Calculated properties

When the reaction O-H* + Hf(MeCp)2Me(OMe) → O-Hf(MeCp)2(OMe)* + CH4 (Hf(MeCp)2Me(OMe) = methoxo(methyl)bis(methylcyclopentadienyl)hafnium) on Si(100)-(2×1) surface with one OH and one H per dimer and all OH groups aligned on one side of the row (supercell area of 1.18 nm²) is calculated with optB88-vdW//r²SCAN+rVV10 (remark: not checked against measurements), the reaction energy (from the separated reactants to the adsorbed products) is -3.00 eV, the reaction energy (from the separated reactants to the separated products) is -2.76 eV and the desorption energy of the gaseous product is 0.24 eV.
When the reaction Ru(EtCp)2 → C14H17Ru* + H* (by C-H scission, on the surface's metal atoms; Ru(EtCp)2 = bis(ethylcyclopentadienyl)ruthenium) at a full inhibitor layer of diethyl sulfide (bound by Et2S → C2H5S* + C2H5*; 2.2 per nm²), less one molecule per cell, on pristine TiN(100) (supercell area of 1.78 nm²) is calculated with r²SCAN+rVV10 (remark: not checked against measurements; other bonds change too; the inhibitors move aside, over an unknown barrier), the reaction energy (from the separated reactants to the adsorbed products) is -0.02 eV.
We ran ωB97M-V//r²SCAN+rVV10 on the reaction O-[C6H12BO2]* + HfCl4 → O-HfCl3* + [C6H12BO2]Cl at a full inhibitor layer of pinacolborane (bound by HBpin + H* → BC6H12O2* + H2; 3.3 per nm²) on amorphous HfO$_2$ surface bearing 6.7 OH groups per nm² (supercell area of 1.19 nm²) (remark: not checked against measurements; a surface atom is drawn up, over an unknown barrier; includes a rearrangement of the surface; one patch of a glass that a learned potential made; other bonds change too) and found that its reaction energy (from the separated reactants to the adsorbed products) is 0.04 eV and its reaction energy (from the separated reactants to the separated products) is 0.15 eV.
When the reaction MoCl5 → MoCl4* + Cl* at a full inhibitor layer of pinacolborane (bound by HBpin → BC6H12O2* + ½ H2; 2.6 per nm²) on bare Mo(110) surface (supercell area of 1.54 nm²) is calculated with rev-vdW-DF2//r²SCAN+rVV10 (remark: not checked against measurements; other bonds change too), the reaction energy (from the separated reactants to the adsorbed products) is -3.85 eV.
We ran r²SCAN+rVV10 on the reaction [C8H17S]* + HfCl4 → Cl* + [C8H17S]HfCl3 at a full inhibitor layer of 1-octanethiol (bound by OctSH → C8H17S* + ½ H2; 5.7 per nm²), less one molecule per cell, on bare Ru(0001) (1.57 nm² cell) (remark: not checked against measurements; the reference layer relaxed to a lower form) and found that its reaction energy (from the separated reactants to the separated products) is 2.29 eV.
When the reaction O-H* + Hf(MeCp)2Me(OMe) → O-Hf(MeCp)2Me* + MeOH (Hf(MeCp)2Me(OMe) = methoxo(methyl)bis(methylcyclopentadienyl)hafnium) on fully OH-covered 4H-SiC(0001) with one OH on each top Si site (supercell area of 0.98 nm²) is calculated with HSE06-D3(BJ)//r²SCAN+rVV10 (remark: not checked against measurements; on the hexagonally stacked one of this polytype's two terraces), the reaction energy (from the separated reactants to the separated products) is 0.52 eV.
We ran optB88-vdW//r²SCAN+rVV10 on the reaction Mo(NMe2)3* + H2 → MoH(NMe2)2* + HNMe2 on non-crystalline TiO$_2$ with 4.1 OH groups per square nanometre and Mo(NMe2)3 grafted onto O by amine elimination between Mo(NMe2)4 and a surface O-H group (supercell area of 1.46 nm²) (remark: not checked against measurements; its electronic state is in doubt; one patch of a glass that a learned potential made; the precursor's own reaction is doubtful) and found that its reaction energy (from the separated reactants to the separated products) is 1.73 eV and its desorption energy of the gaseous product is 1.70 eV.
We ran optB88-vdW//r²SCAN+rVV10 on the reaction Ge-H* + MoCl5 → Ge-MoCl4* + HCl on Si0.5Ge0.5(100)-(2×1), with one H on each dimer atom (1.22 nm² cell) (remark: not checked against measurements; one random arrangement of the alloy) and found that its reaction energy (from the separated reactants to the adsorbed products) is -0.76 eV, its reaction energy (from the separated reactants to the separated products) is -0.62 eV and its desorption energy of the gaseous product is 0.14 eV.
We ran HSE06-D3(BJ)//r²SCAN+rVV10 on the reaction N-H* + RuCp2 → N-Ru(C5H5)* + CpH (RuCp2 = bis(cyclopentadienyl)ruthenium) on β-Si3N4(0001) with 6.0 Si-H and 6.0 NH per nm² (1.50 nm² cell) (remark: not checked against measurements; other bonds change too; the gaseous product is hardly bound there) and found that its reaction energy (from the separated reactants to the adsorbed products) is 2.43 eV.
We ran r²SCAN+rVV10 on the reaction Hf(MeCp)2Me(OMe) → Hf(MeCp)2(OMe)* + Me* (Hf(MeCp)2Me(OMe) = methoxo(methyl)bis(methylcyclopentadienyl)hafnium) at a full inhibitor layer of aniline (bound by aniline → C6H6N* + ½ H2; 2.7 per nm²) on bare W(110) surface (supercell area of 1.48 nm²) (remark: not checked against measurements; a product has no bond to the surface, and might desorb) and found that its reaction energy (from the separated reactants to the adsorbed products) is 2.19 eV.
When the reaction TiBr4 → TiBr3* + Br* at a full inhibitor layer of aniline (bound by aniline → C6H6N* + ½ H2; 5.4 per nm²), less one molecule per cell, on bare Cu(111) surface (supercell area of 1.48 nm²) is calculated with r²SCAN+rVV10 (remark: not checked against measurements; includes a rearrangement of the surface; the inhibitors move aside, over an unknown barrier), the reaction energy (from the separated reactants to the adsorbed products) is -0.27 eV.
When the reaction Co(C5H5)* + H2 → CoH* + CpH on a-Al$_2$O$_3$ at 7.2 OH nm⁻² with surface-bound O-Co(C$_5$H$_5$)* from the CoCp2 + O-H* ligand-exchange step with cyclopentadiene elimination (supercell area of 1.11 nm²) is calculated with rev-vdW-DF2//r²SCAN+rVV10 (remark: not checked against measurements; its electronic state is in doubt; one patch of a glass that a learned potential made; the precursor's own reaction is doubtful; the reference surface isn't in its lowest form; the reference surface relaxed to a lower form; the slab has a lower form; the surface rearranged as it relaxed), the reaction energy (from the separated reactants to the adsorbed products) is 0.04 eV, the reaction energy (from the separated reactants to the separated products) is 1.12 eV and the desorption energy of the gaseous product is 1.08 eV.
When the reaction O-H* + HfCl4 → O-HfCl3* + HCl at a full inhibitor layer of (dimethylamino)trimethylsilane (bound by SiMe3(NMe2) + H* → SiC3H9* + C2H7N; 2.3 per nm²) on hydroxylated rutile SnO2(110), with 4.7 terminal OH and 4.7 bridging OH per nm² (1.29 nm² cell) is calculated with r²SCAN+rVV10 (remark: not checked against measurements; sensitive to the slab's thickness), the reaction energy (from the separated reactants to the separated products) is 0.22 eV.
We ran HSE06-D3(BJ)//r²SCAN+rVV10 on the reaction O-H* + Y(MeCp)3 → O-Y(MeCp)2* + MeCpH (Y(MeCp)3 = tris(methylcyclopentadienyl)yttrium) on amorphous SiO$_2$ surface bearing 4.1 OH groups per nm² (supercell area of 1.45 nm²) (remark: not checked against measurements; one patch of a glass that a learned potential made; the slab has a lower form) and found that its reaction energy (from the separated reactants to the adsorbed products) is -1.79 eV, its reaction energy (from the separated reactants to the separated products) is -0.91 eV, its reaction energy (from the separated reactants to the separated products, with the surface annealed) is -1.40 eV and its desorption energy of the gaseous product is 0.88 eV.
We ran r²SCAN+rVV10 on the reaction Ru(C5H5)Et(CO)* + H2 → RuH(C5H5)(CO)* + C2H6 on AlN(0001), with NH2 on three in four of the top Al atoms and NH3 on the rest, carrying the product of RuCpEt(CO)2 → Ru(C5H5)Et(CO)* + CO (supercell area of 1.00 nm²) (remark: not checked against measurements; the polar slab has an unscreened field; the precursor's own reaction is doubtful) and found that its reaction energy (from the separated reactants to the separated products) is -0.95 eV.
We ran optB88-vdW//r²SCAN+rVV10 on the reaction MoH(C5H5)2* + H2 → MoH2(C5H5)2* + H* (with that H on an atom that held the fragment, and then MoC10H12 leaves to the gas) on amorphous Ta2O5 with 4.7 OH per nm², carrying the product of O-H* + MoCp2H2 → O-MoH(C5H5)2* + H2 (1.27 nm² cell) (remark: not checked against measurements; one patch of a glass that a learned potential made; the precursor's own reaction is doubtful; the slab has a lower form) and found that its reaction energy (from the separated reactants to the adsorbed products) is -0.16 eV, its reaction energy (from the separated reactants to the separated products) is 1.29 eV and its desorption energy of the gaseous product is 1.45 eV.